First-principles data

## MgSiO3 post-perovskite (Cmcm), Hf substituting for Mg, 1 in 12
SevenNet-0+D3(BJ) (machine-learned potential) results
substitutional energy: -0.51 eV

## RhPt2Al3 intermetallic (#123), (110) face, 6.2 Å slab
optB86b-vdW results
work function Φ: 5.05 eV

## At2Br (#5), atomically thin sheet, layer count 2
rVV10 results
hole effective mass (harmonic mean over directions): 0.852 m_e

## MgLa2Al intermetallic (#123), (110) face, 8.0 Å slab
r2SCAN+D3(BJ)-ATM results
remark: doubtful: the cells may differ in a second way, such as a distortion that only some of them made, so their differences needn't come from the stated change
work function Φ: 3.25 eV